Computed values

We ran DFT (PBEsol) on Ti3Nb2N5 (R-3m, no. 166) and found that its lowest optical phonon at the zone centre (negative if imaginary) is 117.7 cm⁻¹.
We ran rVV10 on Sc3InN4 (R-3m, no. 166) (remark: doubtful: it includes the strain energy of another functional's geometry) and found that its energy of formation is -1.43 eV/atom.
When In2Si3O9 (P6_3/mcm, no. 193) is calculated with MACE-MPA-0 (machine-learned potential), the energy of formation is -2.45 eV/atom.
When CoPt2Ni (P3m1, no. 156) (-1.5% (0001) biaxial strain) is calculated with DFT (LDA), the net moment is 0.77 μB/atom.